Calculated properties

r2SCAN+U+rVV10 fit to orders, mean field run on VF4 [#64] finished: mean-field Néel temperature by the fit to orders = 64 K
DFT (r2SCAN) run on SrCa(CO3)2 [#14] finished: shear modulus = 27 GPa, Young's modulus = 72 GPa